compound; symmetry; case; functional; result
trigonal CNNbTa; P3m1, No. 156; under uniaxial strain of +1.2% in the [0001] direction; PET-OMat-S (machine-learned potential); "energy relative to the unstrained structure 3.192 meV/atom; longitudinal stress in uniaxial tension (+) or compression (−) 7.326 GPa"
orthorhombic O2Si; C222_1, No. 20; under biaxial strain of +2% in the (001) plane, other dimensions fixed; GGA-PBEsol; "energy relative to the unstrained structure 2.425 meV/atom; mean in-plane stress σ∥ (positive = tensile) 1.356 GPa"
tetragonal H5K3Zn; I4/mcm, No. 140; under biaxial strain of +1.5% in the (100) plane, other dimensions fixed; GGA-PBEsol; "energy relative to the unstrained structure 0.083 meV/atom; mean in-plane stress σ∥ (positive = tensile) 0.673 GPa"
Sn4As3; R-3m; +1.2% uniaxial strain along [1-100]; PET-MAD-S 1.6 (machine-learned potential); "energy relative to the unstrained structure 0.694 meV/atom; longitudinal stress in uniaxial tension (+) or compression (−) 0.797 GPa"